{"compound": "LuCuO2", "space_group": "P63/mmc", "method": "r2SCAN meta-GGA", "E_form [eV atom⁻¹]": -2.60}
{"compound": "TiPtGe", "space_group": "P-6m2, no. 187", "method": "DFT (PBEsol)", "average volume per atom [Å³ per atom]": 15.1}
{"compound": "Ti₃MoCuNi", "space_group": "I4/mmm, no. 139", "method": "HSE06 hybrid DFT", "average volume per atom [Å³ per atom]": 14.5}
{"compound": "Hf₄ZnAlO₂", "space_group": "P-6m2, no. 187", "method": "SCAN+rVV10", "DOS near E_F (about ±0.2 eV) [states/eV per atom]": 0.699}